First-principles data

Task: estimate the RPBE//rev-vdW-DF2 result for the reaction 2 Ni(acac)2(g) + SiCl4(g) + 4 H2(g) → Ni2Si(s) + 4 CH3C(O)CHCCH2(g) + 4 HCl(g) + 4 H2O(g) (acac: acetylacetonate) (remark: this method missed its lab check, putting depositions too far uphill).
Answer: ΔE<sub>el</sub> for the reaction 6.52 eV, Gibbs free energy of reaction at 200 °C and 1 bar partial pressure of each gas 1.54 eV, Gibbs free energy of reaction at 300 °C and 1 bar partial pressure of each gas 0.53 eV and Gibbs free energy of reaction at 400 °C and 1 bar partial pressure of each gas -0.47 eV

Task: estimate the PBEsol result for h-BN-like GaN with 50% Sc substitution on the cation sublattice, layers constrained to be planar (in-plane lattice fixed to that of wurtzite (0001) at +3% biaxial strain, one Ga<sub>24</sub>Sc<sub>24</sub>N<sub>48</sub> special quasirandom structure) (remark: not checked against measurements).
Answer: energy difference from the wurtzite film, E − E<sub>film</sub>(wurtzite) 49.2 meV per formula unit

Task: estimate the r2SCAN result for wurtzite ZnO co-doped with Li (4.17% of cation sites) and In (4.17% of cation sites) (single-domain, fully relaxed Zn<sub>44</sub>Li<sub>2</sub>In<sub>2</sub>O<sub>48</sub> supercell, one special quasi-random structure) (remark: the same calculation in r2SCAN+rVV10 missed its lab check).
Answer: piezoelectric strain constant d<sub>33</sub> 13.4 pm/V, piezoelectric strain constant d<sub>31</sub> -6.5 pm/V, piezoelectric strain constant d<sub>15</sub> -13.6 pm/V and effective d33,f of a film clamped by its substrate, along c 6.62 pm/V

Q: What does RPBE//rev-vdW-DF2 give for the reaction RhCp(CO)* → Rh(CO)* + (Cp)* on Rh(111) (remark: this method puts whole depositions too far uphill)?
A: The reaction energy with each species adsorbed separately is -0.21 eV.

Task: estimate the transition-state theory with Eckart tunneling on PBE0-D3(BJ)//ωB97X-D3(BJ) result for the gas-phase oxidative addition Rh(C2H4)(acac) + Si2H6 → Rh(C2H4)(SiH3)2(acac) (acac: acetylacetonate) (remark: the same calculation in ωB97M-V missed its lab check on rates; in ωB97M-V at 300 °C it's limited by collisions, so only an upper bound; overstated, as the saddle lies below the reactants; may be far slower at low pressure).
Answer: log₁₀[k<sub>∞</sub>(100 °C)/(cm³ molec⁻¹ s⁻¹)] -9.5, log₁₀[k<sub>∞</sub>(200 °C)/(cm³ molec⁻¹ s⁻¹)] -9.4, log₁₀[k<sub>∞</sub>(300 °C)/(cm³ molec⁻¹ s⁻¹)] -9.4 and log₁₀[k<sub>∞</sub>(400 °C)/(cm³ molec⁻¹ s⁻¹)] -9.4

Task: estimate the B2GP-PLYP-D3(BJ)//ωB97X-D3(BJ) result for the gas-phase ion-pair formation e⁻ + InMe2(PH3) → InMe2⁻ + PH3⁺ + e⁻ (remark: not checked against measurements).
Answer: thermodynamic energy threshold E<sub>thr</sub> at 0 K 8.71 eV

Task: estimate the HSE06 at r2SCAN's lattice result for C on O's site in monoclinic ZrO2 (P21/c) (charge +3, at a 3-fold site of O, C1 symmetry, local vibrational mode: the 2nd highest of 2, mainly a stretch of O-C) (remark: its lab check passed, but had no case like this).
Answer: harmonic frequency 1014 cm^-1

Q: What does LAK on r2SCAN geometries give for Fd-3m Si_(1−x)B_x with x = 0.463% (2.3×10²⁰ substitutional B atoms per cm³) (periodically repeated neutral dopants, lattice constants fixed at the undoped r2SCAN values, no SOC) (remark: the same calculation in HSE06 missed its lab check)?
A: The m*<sub>opt</sub> (holes) is 0.351 m₀ and the bare plasma frequency ω<sub>p</sub> is 0.949 eV.

Q: What does PBE0-D3(BJ) on r2SCAN+rVV10 geometries give for one H2 molecule in amorphous SiO2 of low density (remark: not checked against measurements; the glass is a bond-switching model)?
A: The insertion energy at the most favorable site (from the gas phase, negative when bound, median across 5 cells) is -0.14 eV.

Q: What does optB88-vdW//rev-vdW-DF2 give for the reaction Cu(acac)2* → Cu(acac)* + acac* on Al-terminated θ-CuAl2(001) precovered with 1.6 acac per nm² (1.83 nm² cell, acac: acetylacetonate) (remark: the same calculation in rev-vdW-DF2 missed its lab check on clean surfaces' barriers; the barrier may be far too high, as the path may not begin at the reactant's lowest pose; the saddle has no imaginary mode on a rigid slab; the surface itself rearranges; the clean surface's value is doubtful; it binds differently on the clean surface)?
A: The ΔΔE_TS (covered − clean, each vs. gas phase) is 0.71 eV.

Task: estimate the ωB97M-V/C-PCM//B3LYP-D4 result for the oxidation of the Ge–Si bond in the SiGe cluster model GeH<sub>2</sub>(SiH<sub>3</sub>)-SiH<sub>3</sub> by H<sub>2</sub>O<sub>2</sub> in aqueous solution (stepwise oxidation mechanism, 3 additional explicit waters, etchant concentration 1 mol/L) (remark: this method missed its lab check; ωB97M-V's barriers for Ge and SiGe are far above those from measured etch rates).
Answer: free energy of activation ΔG<sub>act</sub> (25 °C, max. rise from reactants or any prior minimum) 138.9 kJ mol⁻¹ and log10 of the Eyring rate constant per bond (s⁻¹) at 25 °C and 1 M etchant -11.5

Task: estimate the transition-state theory on r2SCAN+rVV10 result for the reaction Hf(OtBu)4 → Hf(OtBu)3* + OtBu* (Hf(OtBu)4 = tetrakis(tert-butoxo)hafnium) at a full inhibitor layer of bis(dimethylamino)dimethylsilane (bound by SiMe2(NMe2)2 → SiC4H12N* + C2H6N*; 1.3 per nm²) on bare W(110) slab (1.48 nm² slab cell, gas phase at 10 Pa) (remark: not checked against measurements; from a constrained structure, not a true saddle; the inhibitors move aside, over an unknown barrier; with estimated vibrations).
Answer: log10 of the frequency factor for reaction of the adsorbed molecule in s⁻¹ at 250 °C 9.8 and decadic logarithm of the rate coefficient in s⁻¹ for reaction out of the adsorbed state at 250 °C -20.0

Task: estimate the PBE0-D3(BJ)/SMD//B3LYP-D4 result for the reaction of H<sub>3</sub>O⁺(aq) with the low-k SiOCH model cluster Si(OH)F<sub>2</sub>-CH<sub>3</sub> that hydrolyzes the Si–C bond (3 additional explicit water molecules, 1 M etchant, associative mechanism) (remark: this method missed its lab check; the change with temperature is unreliable; probably too high, as the hydronium must stay beside the bond).
Answer: log10 of the Eyring rate constant per bond (s⁻¹) at 80 °C and 1 M etchant -16.2 and log10 of the Eyring rate constant per bond (s⁻¹) at 160 °C and 1 M etchant -12.6

Q: What does rev-vdW-DF2 give for an ordered monolayer of the thiol C18H38S (R-SH → RS* + ½ H2, R = octadecyl) on bare TiN(100) (3.2 molecules per nm², 2 per cell) (remark: this kind of calculation missed its lab check; such changes were mostly too negative)?
A: The work function change upon coating is 0.65 eV.

Task: estimate the rev-vdW-DF2//r2SCAN+rVV10 result for the reaction Si3H8(g) → SiH(SiH3)2* + H* (dissociative adsorption) at the two atoms of the upper terrace's last dimer (bare Si and bare Si) on otherwise H-passivated Si(001)-2×1 surface with rebonded SB steps (A = 4.73 nm² per surface cell) (remark: not checked against measurements).
Answer: precursor-state adsorption energy before reaction (negative = bound) -0.52 eV and energy of reaction, from isolated reactants to product -2.35 eV

Q: What does r2SCAN on r2SCAN+rVV10 geometries give for the reaction Si-O + HBr → Si-Br + H-O of one molecule with one Si-O bond in bridged organosilica glass (SiCOH) with 25% CH<sub>2</sub> and 75% O bridges (simulated as Si<sub>32</sub>C<sub>16</sub>O<sub>48</sub>H<sub>32</sub>) (a single typical 1.6 Å bond between the attacked Si (bound to 4 O) and the leaving O (bound to 2 Si, bond angle 158°)) (remark: barely checked against measurements; the glass is a bond-switching model; probably about 0.2 eV too low, to judge by coupled cluster on molecules; the attacked bond doesn't fully break)?
A: The E(TS) − E(free molecule) − E(empty glass) is 1.95 eV and the E<sub>TS</sub> − E(lowest state of the molecule beside the bond) is 2.06 eV.

Task: estimate the HSE06 result for an interstitial W atom in ordered Hf<sub>0.5</sub>Zr<sub>0.5</sub>O<sub>2</sub> (Cmmm) (remark: a lower state may be missing; a charge may not be stable; this method missed its lab check on levels).
Answer: full width at half maximum of the emission band at room temperature for electron capture at charge +5 0.72 eV

Task: estimate the ωB97X-D3(BJ) result for gaseous TiS⁺ (doublet, cation of: titanium monosulfide).
Answer: interatomic distance d(Ti-S) 2.003 Å

Task: estimate the DD-r2SCAN result for Mg on Zn's site next to a vacancy of O in InGaZnO4 (P2/m) (with its cations ordered, on the O site with 3 In + 1 Zn neighbours at a mean 2.12 Å, net spin 0 μB at charge +2 and 1 μB at charge +1) (remark: one charge is never the lowest (negative U); the pair isn't bound at some charges; from an extrapolated curve; such barriers missed their lab check, and real ones can be far lower).
Answer: classical barrier for electron capture at charge state +2 (configuration-coordinate diagram) 0.00 eV, non-radiative electron-capture barrier by Marcus theory, starting from charge state +2 0.00 eV and non-radiative hole-capture barrier by Marcus theory, starting from charge state +1 1.17 eV

Task: estimate the transition-state theory on rev-vdW-DF2//r2SCAN+rVV10 result for the reaction HBpin → C6H12BO2* + H* (by C-H scission; HBpin = pinacolborane) on bare Mo(110) slab (1.12 nm² slab cell, gas phase at 10 Pa) (remark: this method missed its lab check on sticking probabilities; with estimated vibrations).
Answer: log10 of the net rate per site in s⁻¹ at 150 °C, ignoring competing reactions 4.4, log10 of the net rate per site in s⁻¹ at 250 °C, ignoring competing reactions 4.3, log10 of the net rate per site in s⁻¹ at 350 °C, ignoring competing reactions 4.3 and log10 of the net rate per site in s⁻¹ at 450 °C, ignoring competing reactions 4.2

Q: What does r2SCAN give for an O atom (bonded to 3 In and 1 Zn; 3.10 Å from the defect) at an O vacancy holding one H (charge +1; as H on metal; the missing O was bonded to 2 In, 1 Ga and 1 Zn; nearest metals In at 2.1 Å, Zn at 2.2 Å, In at 2.2 Å, Ga at 2.5 Å and Zn at 3.0 Å) in amorphous InGaZnO_x (In/Ga/Zn molar ratio 2/1/1) (remark: not checked against measurements; a learned potential made the glass; without the cell's charged background, about 0.2 eV higher per unit of positive charge; with the core hole its sign may differ)?
A: The initial-state ΔBE(O 1s) vs. the O mean in the defect-free film is 0.07 eV and the initial-state O 1s core-level binding energy shift relative to the same atom in the defect-free structure is -0.03 eV.

Q: What does PBE0-D3(BJ)//ωB97X-D3(BJ) give for vapor-phase MoO<sub>2</sub>Cl(OH) splitting into neutral MoO<sub>2</sub>Cl and OH fragments (remark: not checked against measurements)?
A: The energy required to break the bond at T = 0 K is 4.51 eV.

Task: estimate the HSE06+rVV10 on r2SCAN+rVV10 geometries result for single Ni atom on unsupported 1H-phase MoSe<sub>2</sub> monolayer with one substitutional O at an upper-face Se site (deposited from above, final relaxed position, 81 atoms in the periodic sheet).
Answer: E<sub>HOMO</sub> − E<sub>vac</sub> (atom side) -5.48 eV and lowest unoccupied eigenvalue aligned to the electrostatic vacuum potential on the atom's side -3.84 eV

Task: estimate the PBEsol result for the band of the wag of AsH2 bonded to Ge (one mode per cell) at the reacting site after the step AsH3(g) + H* → AsH2* + H2(g) (at a surface Ge atom) on H-covered Ge(111) (1.2 nm² cell) (remark: not checked against measurements; the product may have lower forms).
Answer: absolute IR intensity A per cell (E-field perpendicular to the surface) 2.1 km/mol